| formula | symmetry | case | theory | remark | result |
|---|---|---|---|---|---|
| ZrSi2 | Cmcm | randomly placed F atoms on Si sites, 5.9 per 100 lattice sites, or 9% of the Si sites | r2SCAN on PBEsol geometries | many defects may have changed form on relaxing | approx. Zr share of PDOS(EF) 69 %; approx. Si share of PDOS(EF) 28 %; approx. F share of PDOS(EF) 3 % |
| NiSi (nickel monosilicide) | Pnma, orthorhombic | Zn randomly substituted for Si, 6.2 per 100 lattice sites, or 12% of the Si sites | r2SCAN on PBEsol geometries | a cell changed shape, which a film might not allow | approx. Ni share of PDOS(EF) 82 %; approx. Si share of PDOS(EF) 15 %; approx. Zn share of PDOS(EF) 2 % |
| amorphous Ru₃₀Si₄₅N₂₅ (a-Ru₃₀Si₄₅N₂₅) | - | melt-quenched | r2SCAN on PBEsol geometries | a learned potential made the glass | estimated proportion of the projected density of states (PDOS) at EF due to Ru 87 %; estimated proportion of the projected density of states (PDOS) at EF due to Si 8 %; estimated proportion of the projected density of states (PDOS) at EF due to N 5 % |
| Al₃Sc (scandium trialuminide) | Pm3̄m, cubic | Sb randomly substituted for Al, 12.0 per 100 lattice sites, or 16% of the Al sites | r2SCAN on PBEsol geometries | - | approx. Sc share of PDOS(EF) 55 %; approx. Al share of PDOS(EF) 32 %; approx. Sb share of PDOS(EF) 13 % |
| amorphous Rh₆₅Ta₃₅ (a-Rh₆₅Ta₃₅) | - | melt-quenched | r2SCAN on PBEsol geometries | a learned potential made the glass | estimated proportion of the projected density of states (PDOS) at EF due to Rh 66 %; estimated proportion of the projected density of states (PDOS) at EF due to Ta 34 % |